DFT results

r²SCAN gives interstitial Be in amorphous Ru<sub>50</sub>Ti<sub>50</sub> (initially placed in the largest voids and relaxed, averaged over sites) (remark: a learned potential made the glass) a magnetic moment on Be at its relaxed site of 0 μ_B and a nearest-neighbour distance from Be at its equilibrium position of 2.23 Å.
r²SCAN predicts that interstitial Be in amorphous WSi<sub>2</sub> (initially placed in the largest voids and relaxed, averaged over sites) (remark: a learned potential made the glass) has a μ(Be) at the saddle point, lowest-barrier hop of 0 μ_B and a Be nearest-neighbor distance in the transition state of the easiest hop of 2.22 Å.
r²SCAN predicts that substitutional Be on the W site in amorphous W<sub>4</sub>N (arithmetic mean over sites) (remark: a learned potential made the glass) has an on-site magnetic moment of Be of 0 μ_B and a distance from Be to its nearest neighbor of 2.12 Å.
r²SCAN predicts that interstitial Be in amorphous Ti<sub>35</sub>Al<sub>15</sub>N<sub>50</sub> (initially placed in the largest voids and relaxed, averaged over sites) (remark: a learned potential made the glass) has a μ(Be) at the saddle point, lowest-barrier hop of 0 μ_B and a Be nearest-neighbor distance in the transition state of the easiest hop of 1.66 Å.